Relaxed structures from a DFT study of C on Si's site near the interface of SiO2 on the polar faces of 4H-SiC

They can include metastable forms and reference structures, such as a clean host or a free molecule. Learned potentials proposed many of the starting structures, and made any amorphous part.

A periodic cell (C92H8O63Si119, charge +4), relaxed in r2SCAN:
282
Lattice="11.0972 0 0 -0.4268 11.089 0 -0.8096 0.6209 25.9901" pbc="T T T"
C 4.064 4.634 0.435
C 4.946 1.63 0.627
C 3.193 7.622 0.579
C 10.874 0.11 0.718
C 7.987 1.038 0.688
C 1.902 2.38 0.722
C 10.029 3.034 0.739
C 7.041 3.876 0.737
C 0.974 5.271 0.661
C 9.235 6.036 0.724
C 6.192 6.854 0.661
C 8.307 9.027 0.664
C 5.324 9.814 0.742
C 2.341 10.56 0.717
C 0.216 8.289 0.761
Si 2.78 5.872 1.14
Si 3.638 2.906 1.197
Si 7.043 10.323 1.239
Si 1.476 0.659 1.346
Si 6.594 2.171 1.326
Si 5.741 5.13 1.251
Si 7.864 7.348 1.327
Si 4.895 8.089 1.297
Si 1.927 8.831 1.31
Si 10 9.512 1.348
Si 4.046 11.045 1.335
Si 0.605 3.56 1.363
Si 8.746 4.297 1.351
Si -0.201 6.622 1.423
Si 9.651 1.358 1.47
C 3.635 2.897 3.132
C 2.763 5.839 3.093
C 1.487 0.667 3.231
C 6.615 2.143 3.209
C 0.633 3.606 3.236
C 8.752 4.354 3.224
C 5.741 5.105 3.158
C 7.903 7.31 3.2
C 4.897 8.066 3.183
C 1.926 8.803 3.202
C 10.024 9.519 3.23
C 7.056 10.307 3.161
C 4.054 11.03 3.216
C 9.621 1.385 3.305
C -0.203 6.567 3.256
Si 6.183 0.426 3.846
Si 3.2 1.179 3.835
Si 5.319 3.385 3.82
Si 2.355 4.124 3.801
Si 7.448 5.589 3.831
Si 4.463 6.34 3.802
Si 1.52 7.08 3.836
Si 6.603 8.573 3.816
Si 3.623 9.308 3.848
Si 0.227 1.892 3.904
Si 8.313 2.63 3.871
Si 10.456 4.84 3.871
Si 9.596 7.814 3.876
Si 0.639 10.03 3.863
Si 8.742 10.752 3.881
C 6.186 0.414 5.738
C 3.2 1.171 5.741
C 5.327 3.377 5.723
C 2.356 4.123 5.717
C 7.455 5.593 5.724
C 4.466 6.34 5.707
C 1.507 7.072 5.729
C 6.605 8.562 5.714
C 3.623 9.301 5.742
C 0.216 1.896 5.78
C 8.312 2.631 5.752
C 10.456 4.849 5.751
C 9.6 7.806 5.753
C 0.638 10.029 5.758
C 8.74 10.754 5.763
Si 5.744 5.106 6.348
Si 1.499 0.666 6.395
Si 9.596 1.395 6.378
Si 6.601 2.134 6.368
Si 3.628 2.888 6.377
Si 0.653 3.627 6.374
Si 8.742 4.359 6.362
Si 2.777 5.839 6.373
Si -0.2 6.575 6.363
Si 7.88 7.323 6.352
Si 4.899 8.062 6.361
Si 1.924 8.795 6.382
Si 10.029 9.531 6.391
Si 7.032 10.274 6.386
Si 4.053 11.023 6.381
C 8.741 4.36 8.243
C 5.736 5.113 8.236
C -0.199 6.583 8.242
C 7.873 7.334 8.229
C 1.493 0.672 8.288
C 9.588 1.394 8.257
C 6.592 2.127 8.255
C 3.625 2.887 8.28
C 0.656 3.631 8.26
C 2.772 5.843 8.275
C 4.898 8.064 8.259
C 1.92 8.797 8.275
C 10.024 9.538 8.277
C 7.026 10.28 8.279
C 4.047 11.021 8.281
Si 7.002 3.857 8.836
Si 9.177 6.117 8.826
Si 7.887 0.915 8.919
Si 4.895 1.649 8.944
Si 1.925 2.4 8.932
Si 10.05 3.11 8.858
Si 4.046 4.606 8.923
Si 1.069 5.348 8.918
Si 6.177 6.83 8.888
Si 3.203 7.563 8.922
Si 0.213 8.301 8.904
Si 8.31 9.046 8.905
Si 5.322 9.781 8.924
Si 2.347 10.52 8.918
Si -0.647 11.266 8.912
C 10.064 3.098 10.733
C 6.988 3.853 10.69
C 9.169 6.129 10.678
C 7.886 0.926 10.831
C 1.917 2.415 10.84
C 4.044 4.612 10.835
C 1.062 5.349 10.831
C 6.172 6.834 10.787
C 3.2 7.568 10.834
C 0.2 8.299 10.796
C 8.3 9.052 10.802
C 5.315 9.786 10.831
C 2.335 10.524 10.807
C -0.66 11.281 10.803
C 4.885 1.653 10.878
Si 8.718 4.38 11.115
Si 1.476 0.684 11.432
Si 5.769 5.105 11.41
Si -0.256 6.571 11.423
Si 7.879 7.313 11.407
Si 1.895 8.806 11.446
Si 10.012 9.553 11.419
Si 9.588 1.432 11.484
Si 6.609 2.173 11.474
Si 3.605 2.91 11.538
Si 0.612 3.636 11.494
Si 2.766 5.849 11.494
Si 4.902 8.067 11.49
Si 7.018 10.291 11.468
Si 4.022 11.003 11.507
C 8.775 4.314 12.84
C 1.49 0.675 13.278
C 5.837 5.075 13.284
C -0.275 6.533 13.322
C 7.915 7.264 13.296
C 1.881 8.791 13.316
C 10.023 9.557 13.281
C 9.598 1.448 13.443
C 6.634 2.177 13.396
C 0.585 3.63 13.434
C 2.796 5.853 13.402
C 4.932 8.048 13.424
C 7.023 10.283 13.354
C 4.024 10.968 13.421
C 3.597 2.919 13.502
Si 7.64 5.445 13.836
Si 8.36 2.882 13.926
Si 10.203 4.801 13.896
Si 9.598 7.824 13.89
Si 0.614 10.056 13.931
Si 6.157 0.444 14.02
Si 3.164 1.145 14.019
Si 0.235 1.884 14.043
Si 5.361 3.418 14.014
Si 4.562 6.3 13.979
Si 1.421 7.078 13.952
Si 6.663 8.534 14.005
Si 8.73 10.785 13.975
Si 2.245 4.201 14.134
Si 3.551 9.208 14.086
C 8.712 4.423 15.167
H 1.258 7.14 15.399
O 9.536 7.956 15.511
O 5.981 0.52 15.616
O 2.958 0.998 15.636
O 5.567 3.64 15.627
O 4.823 6.153 15.593
O 6.993 8.566 15.623
O 0.651 10.229 15.563
O 8.734 10.525 15.591
O 0.464 1.692 15.661
O 1.977 4.471 15.743
O 3.311 8.88 15.676
Si 8.488 9.02 16.182
Si 1.506 0.564 16.275
H 8.686 4.463 16.253
Si 5.214 4.909 16.586
Si 6.181 0.821 17.196
Si 2.414 5.081 17.215
O 2.439 6.701 17.165
Si 3.06 8.21 17.168
O 7.511 1.739 17.289
O 3.903 4.519 17.435
O 6.282 5.28 17.725
O 8.746 8.982 17.742
O 4.898 1.621 17.814
O 4.525 8.178 17.826
O 6.004 10.445 17.848
O 1.635 0.428 17.87
O 10.033 1.507 18.04
O 2.055 9.1 18.065
H -0.272 1.917 18.406
Si 8.602 2.143 18.409
O 8.725 3.766 18.485
O 1.554 4.527 18.489
O 8.907 6.48 18.648
Si 5.547 9.109 18.655
Si 8.365 7.98 18.956
Si 1.443 10.304 18.963
O 6.757 8.12 19.069
Si 4.431 2.37 19.199
O 2.832 2.766 19.244
Si 5.896 5.111 19.343
Si 8.725 5.074 19.448
O 5.366 3.607 19.57
C 1.923 3.729 19.601
O 0.006 9.997 19.616
O 8.044 1.485 19.793
H 4.919 6.098 19.79
O 0.758 3.07 20.014
O 4.821 9.649 19.974
O 7.284 5.216 20.177
O 2.435 10.627 20.218
O 4.747 1.273 20.334
O 9.05 8.506 20.308
O 9.899 4.852 20.535
O 2.451 4.562 20.628
Si 3.991 10.827 20.678
Si 10.07 9.65 20.804
Si -0.369 3.593 21.12
Si 8.695 1.167 21.233
O 9.196 10.927 21.283
O 9.729 2.405 21.532
O 1.123 6.673 21.628
Si 1.736 5.204 21.971
O -0.193 9.004 22.047
O 4.546 10.728 22.206
O 7.419 1.013 22.256
O 0.519 4.181 22.361
Si 0.275 7.597 22.653
Si 5.671 11.545 23.039
O 10.044 6.743 23.12
O 2.657 5.462 23.293
O 5.286 1.55 23.885
O 1.222 7.844 23.964
O 8.849 4.45 24.066
O 9.759 2.012 24.25
O 4.174 3.689 24.216
O 3.989 8.189 24.238
O 2.653 1.585 24.34
O 5.131 5.983 24.271
O 6.755 8.203 24.271
O 2.402 10.101 24.293
O 8.758 10.343 24.307
O 6.194 10.614 24.255
O 0.029 11.244 24.292
Si 9.626 5.856 24.373
Si 3.716 5.174 24.484
Si 4.107 2.195 24.724
Si 2.477 8.544 24.693
Si 5.365 7.505 24.767
Si 7.355 9.657 24.782
Si 1.529 11.316 24.849
Si 9.659 11.614 24.825
Si 8.815 3.101 24.992
O 7.465 2.116 25.31
O -0.082 5.716 25.269
O 8.63 6.763 25.324
H 1.006 3.015 25.617
H 6.26 4.471 25.632
H 4.488 10.448 25.638
H -0.617 8.858 25.655

A periodic cell (C92H8O63Si119, charge -1, net moment 1 μB), relaxed in r2SCAN:
282
Lattice="11.0972 0 0 -0.4268 11.089 0 -0.8096 0.6209 25.9901" pbc="T T T"
C 4.064 4.638 0.445
C 4.946 1.633 0.632
C 3.18 7.625 0.601
C 10.863 0.114 0.736
C 7.973 1.044 0.728
C 1.9 2.381 0.737
C 0.989 5.296 0.714
C 6.173 6.861 0.677
C 8.289 9.03 0.68
C 2.331 10.56 0.737
C 10.027 3.05 0.759
C 7.042 3.889 0.756
C 9.201 6.065 0.78
C 0.197 8.288 0.783
C 5.317 9.816 0.761
Si 3.64 2.902 1.206
Si 2.772 5.852 1.151
Si 6.603 2.178 1.339
Si 5.74 5.126 1.266
Si 7.868 7.32 1.328
Si 4.89 8.082 1.315
Si 1.908 8.818 1.323
Si 7.046 10.32 1.262
Si 4.045 11.043 1.347
Si 1.469 0.663 1.363
Si 0.618 3.572 1.372
Si 8.749 4.316 1.362
Si -0.213 6.583 1.416
Si 9.995 9.501 1.359
Si 9.651 1.365 1.482
C 3.625 2.898 3.144
C 2.761 5.838 3.108
C 1.477 0.662 3.245
C 6.599 2.148 3.223
C 0.625 3.605 3.248
C 8.743 4.352 3.24
C 5.731 5.108 3.173
C 7.884 7.314 3.214
C 4.884 8.07 3.199
C 1.913 8.8 3.215
C 10.008 9.521 3.244
C 7.042 10.305 3.179
C 4.043 11.034 3.226
C 9.608 1.387 3.317
C -0.215 6.57 3.27
Si 6.179 0.423 3.849
Si 3.189 1.175 3.842
Si 5.314 3.383 3.823
Si 2.344 4.122 3.809
Si 7.442 5.588 3.836
Si 4.454 6.338 3.804
Si 1.504 7.064 3.837
Si 6.596 8.566 3.82
Si 0.217 1.891 3.902
Si 8.303 2.626 3.877
Si 10.453 4.84 3.876
Si 9.589 7.8 3.871
Si 3.614 9.303 3.852
Si 0.628 10.021 3.866
Si 8.73 10.75 3.885
C 6.17 0.407 5.746
C 5.311 3.37 5.733
C 2.344 4.114 5.726
C 7.441 5.585 5.733
C 4.453 6.332 5.717
C 1.493 7.063 5.737
C 6.591 8.553 5.726
C 3.185 1.161 5.751
C 0.202 1.887 5.785
C 8.297 2.623 5.761
C 10.442 4.84 5.76
C 9.585 7.797 5.76
C 3.607 9.292 5.75
C 0.622 10.018 5.766
C 8.725 10.745 5.771
Si 1.483 0.659 6.397
Si 9.579 1.387 6.38
Si 6.586 2.13 6.371
Si 3.612 2.883 6.379
Si 0.641 3.62 6.375
Si 8.726 4.353 6.365
Si 5.729 5.101 6.353
Si 2.761 5.834 6.375
Si -0.215 6.569 6.365
Si 7.864 7.317 6.355
Si 4.884 8.056 6.364
Si 1.908 8.788 6.383
Si 10.011 9.522 6.391
Si 7.014 10.269 6.388
Si 4.036 11.015 6.383
C 5.724 5.109 8.244
C -0.214 6.58 8.248
C 7.861 7.329 8.239
C 1.478 0.668 8.293
C 9.575 1.391 8.259
C 6.579 2.125 8.261
C 3.611 2.884 8.288
C 0.642 3.626 8.26
C 8.729 4.356 8.25
C 2.758 5.838 8.281
C 4.884 8.061 8.267
C 1.906 8.793 8.281
C 10.009 9.533 8.282
C 7.012 10.276 8.286
C 4.032 11.019 8.288
Si 6.99 3.857 8.84
Si 9.16 6.112 8.832
Si 7.871 0.916 8.915
Si 4.879 1.65 8.943
Si 1.908 2.4 8.927
Si 10.037 3.107 8.855
Si 4.032 4.607 8.922
Si 1.051 5.345 8.914
Si 6.161 6.83 8.89
Si 3.186 7.562 8.921
Si 0.195 8.3 8.904
Si 8.293 9.045 8.906
Si 5.306 9.782 8.922
Si 2.329 10.521 8.918
Si -0.666 11.265 8.909
C 10.047 3.101 10.723
C 6.981 3.853 10.697
C 9.157 6.123 10.687
C 7.873 0.926 10.833
C 1.904 2.412 10.842
C 4.032 4.612 10.838
C 1.047 5.346 10.834
C 6.162 6.832 10.795
C 3.187 7.567 10.837
C 0.188 8.299 10.8
C 8.288 9.051 10.807
C 5.303 9.785 10.834
C 2.321 10.525 10.813
C -0.672 11.276 10.805
C 4.874 1.651 10.878
Si 8.727 4.359 11.118
Si 1.466 0.677 11.421
Si 5.765 5.095 11.404
Si -0.264 6.565 11.413
Si 7.876 7.304 11.401
Si 1.889 8.8 11.432
Si 10.007 9.546 11.406
Si 9.585 1.43 11.46
Si 6.599 2.169 11.459
Si 3.596 2.903 11.516
Si 0.6 3.624 11.475
Si 2.758 5.842 11.478
Si 4.896 8.06 11.476
Si 7.011 10.285 11.454
Si 4.014 10.998 11.488
C 8.73 4.342 12.846
C 1.466 0.676 13.283
C 5.805 5.082 13.29
C -0.296 6.537 13.321
C 7.889 7.276 13.304
C 1.865 8.792 13.313
C 10.004 9.562 13.281
C 9.575 1.456 13.442
C 6.61 2.18 13.393
C 0.558 3.629 13.443
C 2.771 5.852 13.401
C 4.908 8.052 13.427
C 7.003 10.288 13.355
C 4.005 10.974 13.415
C 3.572 2.92 13.494
Si 7.626 5.442 13.82
Si 8.345 2.879 13.902
Si 10.186 4.797 13.877
Si 1.407 7.071 13.926
Si 9.584 7.82 13.866
Si 0.605 10.044 13.902
Si 8.716 10.786 13.942
Si 6.144 0.441 13.986
Si 3.152 1.143 13.981
Si 0.215 1.874 14.009
Si 5.342 3.413 13.978
Si 4.545 6.296 13.951
Si 6.649 8.531 13.982
Si 2.235 4.191 14.103
Si 3.542 9.207 14.053
C 8.707 4.409 15.171
H 1.25 7.139 15.377
O 9.523 7.96 15.501
O 5.959 0.513 15.602
O 2.946 1.016 15.616
O 5.519 3.625 15.614
O 4.783 6.157 15.588
O 6.973 8.579 15.621
O 0.655 10.208 15.553
O 8.722 10.536 15.579
O 0.416 1.656 15.676
O 1.991 4.451 15.745
O 3.304 8.902 15.673
Si 8.473 9.027 16.146
Si 1.517 0.54 16.241
H 8.684 4.449 16.256
Si 5.196 4.908 16.546
H 10.37 1.749 17.093
Si 3.055 8.212 17.137
Si 6.104 0.833 17.166
Si 2.415 5.079 17.198
O 2.438 6.702 17.168
O 7.356 1.838 17.332
O 3.908 4.535 17.453
O 6.278 5.28 17.688
O 8.735 8.989 17.718
O 4.789 1.575 17.798
O 4.516 8.185 17.819
O 1.216 11.493 17.843
O 9.946 1.501 17.927
O 5.978 10.474 17.85
O 2.06 9.082 18.078
Si 8.552 2.152 18.367
O 8.704 3.77 18.492
O 1.559 4.554 18.494
Si 5.533 9.125 18.636
O 8.893 6.49 18.653
Si 8.357 8 18.935
Si 1.446 10.303 18.948
O 6.749 8.142 19.058
Si 4.398 2.363 19.179
O 2.818 2.783 19.263
Si 5.88 5.091 19.292
Si 8.706 5.08 19.446
O 5.385 3.574 19.515
C 1.907 3.758 19.614
O 0.017 9.987 19.62
H 4.891 6.061 19.75
O 8.124 1.439 19.761
O 0.755 3.112 20.027
O 4.812 9.652 19.966
O 7.252 5.221 20.152
O 2.438 10.638 20.206
O 4.744 1.28 20.323
O 9.04 8.53 20.286
O 9.872 4.863 20.539
O 2.45 4.591 20.639
Si 3.994 10.835 20.681
Si 10.082 9.644 20.813
Si -0.374 3.613 21.126
Si 8.718 1.165 21.236
O 9.224 10.929 21.296
O 9.727 2.418 21.528
O 1.108 6.676 21.644
Si 1.736 5.216 22.001
O -0.2 8.981 22.046
O 7.412 1.018 22.213
O 4.563 10.737 22.196
O 0.514 4.189 22.363
Si 0.26 7.581 22.698
Si 5.676 11.568 23.052
O 10.037 6.735 23.152
O 2.66 5.471 23.305
O 5.27 1.588 23.842
O 1.221 7.846 23.978
O 8.867 4.451 24.07
O 4.142 3.693 24.206
O 3.967 8.193 24.249
O 2.661 1.567 24.339
O 9.751 2.021 24.26
O 5.112 5.997 24.271
O 6.705 8.244 24.262
O 2.371 10.097 24.296
O 8.742 10.362 24.311
O 6.204 10.652 24.256
O 0.018 11.262 24.306
Si 9.632 5.862 24.448
Si 3.706 5.178 24.533
Si 4.103 2.202 24.748
Si 2.464 8.549 24.744
Si 5.346 7.514 24.805
Si 7.343 9.669 24.819
Si 1.517 11.317 24.887
Si 9.646 11.629 24.864
Si 8.812 3.117 25.027
O 7.461 2.14 25.314
O -0.056 5.654 25.267
O 8.596 6.769 25.318
H 1.004 3.015 25.632
H 6.264 4.487 25.652
H -0.636 8.862 25.678
H 4.478 10.451 25.658

A periodic cell (C92H8O63Si119), relaxed in r2SCAN:
282
Lattice="11.0972 0 0 -0.4268 11.089 0 -0.8096 0.6209 25.9901" pbc="T T T"
C 4.061 4.63 0.461
C 4.941 1.624 0.648
C 3.177 7.613 0.612
C 10.859 0.105 0.748
C 7.969 1.03 0.735
C 0.983 5.287 0.721
C 6.167 6.852 0.689
C 8.285 9.02 0.691
C 2.328 10.548 0.748
C 1.893 2.37 0.75
C 10.024 3.038 0.774
C 7.04 3.877 0.767
C 9.198 6.056 0.792
C 0.193 8.279 0.793
C 5.313 9.806 0.771
Si 3.633 2.892 1.216
Si 2.763 5.842 1.158
Si 6.604 2.165 1.347
Si 5.74 5.118 1.272
Si 7.865 7.31 1.337
Si 4.885 8.074 1.32
Si 1.905 8.807 1.333
Si 7.042 10.31 1.265
Si 1.468 0.65 1.37
Si 0.614 3.567 1.379
Si 8.747 4.307 1.375
Si -0.216 6.573 1.424
Si 9.992 9.491 1.367
Si 4.042 11.032 1.357
Si 9.642 1.355 1.49
C 2.757 5.833 3.119
C 6.6 2.142 3.234
C 3.624 2.892 3.153
C 5.73 5.101 3.181
C 7.882 7.308 3.224
C 4.883 8.062 3.208
C 1.911 8.795 3.225
C 7.039 10.301 3.188
C 4.04 11.026 3.237
C 1.474 0.658 3.253
C 9.608 1.378 3.326
C 0.624 3.598 3.259
C 8.741 4.347 3.252
C -0.216 6.561 3.281
C 10.006 9.512 3.252
Si 5.313 3.378 3.837
Si 2.345 4.117 3.818
Si 7.441 5.584 3.845
Si 4.453 6.331 3.818
Si 1.502 7.062 3.847
Si 6.596 8.56 3.831
Si 6.176 0.419 3.859
Si 3.189 1.17 3.851
Si 0.215 1.885 3.919
Si 8.303 2.624 3.887
Si 10.449 4.835 3.888
Si 9.587 7.794 3.883
Si 3.611 9.296 3.862
Si 0.624 10.016 3.877
Si 8.731 10.741 3.896
C 5.313 3.373 5.743
C 2.344 4.117 5.734
C 7.442 5.587 5.743
C 4.455 6.335 5.727
C 1.494 7.065 5.747
C 6.591 8.556 5.735
C 6.171 0.409 5.755
C 3.185 1.166 5.759
C 0.202 1.889 5.796
C 8.298 2.624 5.771
C 10.444 4.841 5.77
C 9.586 7.799 5.769
C 3.609 9.295 5.76
C 0.623 10.021 5.775
C 8.725 10.747 5.78
Si 1.483 0.661 6.408
Si 9.579 1.388 6.391
Si 6.586 2.131 6.381
Si 3.613 2.886 6.391
Si 0.64 3.621 6.386
Si 8.728 4.354 6.377
Si 5.729 5.103 6.364
Si 2.763 5.836 6.386
Si -0.216 6.57 6.376
Si 7.865 7.319 6.366
Si 4.885 8.058 6.375
Si 1.908 8.79 6.394
Si 10.011 9.524 6.403
Si 7.016 10.269 6.399
Si 4.037 11.018 6.394
C 7.859 7.327 8.246
C 1.477 0.665 8.301
C 9.574 1.387 8.267
C 6.578 2.123 8.268
C 3.61 2.881 8.294
C 0.642 3.624 8.269
C 8.728 4.353 8.257
C 5.723 5.107 8.252
C 2.756 5.836 8.289
C -0.215 6.576 8.256
C 4.883 8.058 8.275
C 1.904 8.791 8.289
C 10.008 9.53 8.29
C 7.011 10.275 8.294
C 4.031 11.016 8.295
Si 9.159 6.11 8.841
Si 7.87 0.913 8.927
Si 1.907 2.397 8.939
Si 10.036 3.103 8.865
Si 6.989 3.854 8.85
Si 4.029 4.604 8.932
Si 1.05 5.342 8.926
Si 6.16 6.827 8.901
Si 3.185 7.559 8.932
Si 0.194 8.296 8.915
Si 8.292 9.042 8.916
Si 5.305 9.779 8.934
Si 2.327 10.517 8.929
Si -0.667 11.262 8.92
Si 4.878 1.647 8.952
C 10.046 3.094 10.73
C 6.977 3.847 10.704
C 9.155 6.118 10.692
C 7.87 0.92 10.84
C 4.029 4.606 10.846
C 1.045 5.34 10.842
C 6.158 6.827 10.802
C 3.184 7.561 10.845
C 0.185 8.292 10.808
C 8.285 9.044 10.816
C 5.301 9.779 10.842
C 2.318 10.519 10.82
C -0.675 11.271 10.814
C 4.871 1.646 10.886
C 1.9 2.406 10.85
Si 8.725 4.353 11.124
Si 1.464 0.671 11.431
Si 5.763 5.09 11.413
Si -0.266 6.559 11.423
Si 7.873 7.298 11.411
Si 1.887 8.794 11.443
Si 10.004 9.541 11.417
Si 9.579 1.424 11.471
Si 6.597 2.162 11.469
Si 3.592 2.898 11.528
Si 0.599 3.62 11.485
Si 2.755 5.837 11.489
Si 4.893 8.055 11.487
Si 7.008 10.28 11.465
Si 4.011 10.992 11.5
C 8.729 4.339 12.849
C 1.464 0.675 13.29
C 5.804 5.08 13.296
C -0.297 6.534 13.329
C 7.888 7.272 13.311
C 1.863 8.79 13.321
C 10.002 9.559 13.289
C 6.609 2.177 13.4
C 2.77 5.85 13.408
C 4.907 8.049 13.434
C 7.001 10.285 13.362
C 4.002 10.971 13.423
C 9.573 1.453 13.451
C 3.572 2.917 13.501
C 0.556 3.626 13.451
Si 7.624 5.438 13.825
Si 8.343 2.878 13.905
Si 10.182 4.793 13.883
Si 1.407 7.069 13.937
Si 9.582 7.817 13.878
Si 0.603 10.043 13.913
Si 6.141 0.438 13.997
Si 3.15 1.14 13.992
Si 0.213 1.87 14.023
Si 5.341 3.411 13.991
Si 4.544 6.294 13.963
Si 6.647 8.528 13.993
Si 8.714 10.781 13.954
Si 2.233 4.189 14.114
Si 3.54 9.203 14.065
C 8.704 4.407 15.175
H 1.249 7.138 15.387
O 9.52 7.957 15.51
O 5.957 0.512 15.609
O 2.944 1.013 15.624
O 5.523 3.625 15.623
O 4.787 6.155 15.595
O 6.971 8.575 15.628
O 0.654 10.207 15.56
O 8.719 10.532 15.588
O 0.416 1.654 15.685
O 1.981 4.452 15.749
O 3.302 8.896 15.681
Si 8.47 9.024 16.16
Si 1.516 0.538 16.254
H 8.681 4.447 16.261
Si 5.194 4.905 16.559
H 10.369 1.751 17.119
Si 6.102 0.827 17.178
Si 2.409 5.076 17.207
O 2.434 6.697 17.172
Si 3.05 8.209 17.15
O 7.354 1.831 17.34
O 3.901 4.527 17.454
O 6.272 5.28 17.699
O 8.732 8.984 17.729
O 4.786 1.566 17.809
O 4.511 8.183 17.831
O 9.941 1.493 17.947
O 5.978 10.465 17.854
O 1.214 11.491 17.854
O 2.052 9.079 18.084
Si 8.546 2.146 18.381
O 8.697 3.765 18.503
O 1.554 4.548 18.502
Si 5.532 9.12 18.647
O 8.891 6.484 18.663
Si 8.354 7.994 18.947
Si 1.442 10.299 18.96
O 6.746 8.134 19.066
Si 4.395 2.358 19.189
O 2.814 2.778 19.27
Si 5.876 5.089 19.305
O 5.381 3.571 19.52
Si 8.702 5.075 19.457
C 1.904 3.751 19.621
O 0.014 9.986 19.634
O 8.113 1.433 19.774
H 4.886 6.057 19.763
O 0.752 3.106 20.035
O 4.817 9.654 19.978
O 7.249 5.217 20.164
O 2.437 10.631 20.215
O 4.74 1.28 20.338
O 9.036 8.525 20.298
O 2.448 4.586 20.647
O 9.868 4.857 20.55
Si 3.991 10.832 20.689
Si 10.077 9.64 20.823
Si -0.378 3.606 21.133
Si 8.714 1.16 21.245
O 9.219 10.923 21.313
O 9.723 2.412 21.541
O 1.107 6.671 21.657
Si 1.733 5.208 22.005
O -0.206 8.976 22.06
O 7.412 1.012 22.231
O 4.555 10.735 22.21
O 0.511 4.184 22.373
Si 0.254 7.575 22.704
Si 5.674 11.559 23.059
O 10.032 6.727 23.163
O 2.656 5.464 23.315
O 5.274 1.576 23.866
O 1.209 7.837 23.994
O 8.854 4.444 24.09
O 4.136 3.682 24.226
O 9.756 2.015 24.275
O 5.112 5.983 24.289
O 3.962 8.176 24.261
O 6.704 8.23 24.278
O 2.372 10.085 24.313
O 8.741 10.351 24.329
O 6.199 10.64 24.268
O 0.016 11.249 24.32
O 2.66 1.557 24.357
Si 3.701 5.17 24.536
Si 9.627 5.854 24.455
Si 2.458 8.534 24.748
Si 4.102 2.191 24.758
Si 5.343 7.502 24.812
Si 7.339 9.659 24.825
Si 1.515 11.305 24.894
Si 9.645 11.62 24.871
Si 8.811 3.106 25.035
O 7.464 2.123 25.328
O -0.061 5.639 25.279
O 8.595 6.759 25.333
H 0.997 3.002 25.645
H 6.26 4.477 25.662
H -0.639 8.853 25.687
H 4.474 10.441 25.668
